the C vacancy near the interface of a SiO<sub>2</sub> layer on 4H-SiC(11-20) (4H-SiC region, 6.9 Å from interface no. 1, 4 Si in the site's first coordination shell) was studied in DFT-r2SCAN (remark: one site in one model; the same calculation in HSE06 missed its lab check), where its trap energy E<sub>T</sub> − E<sub>V</sub> for the +2/+1 transition, with E<sub>V</sub> of 4H-SiC equals 1.14 eV, its trap energy E<sub>T</sub> − E<sub>V</sub> for the +1/0 transition, with E<sub>V</sub> of 4H-SiC equals 1.34 eV and its trap energy E<sub>T</sub> − E<sub>V</sub> for the 0/-2 transition, with E<sub>V</sub> of 4H-SiC equals 2.33 eV.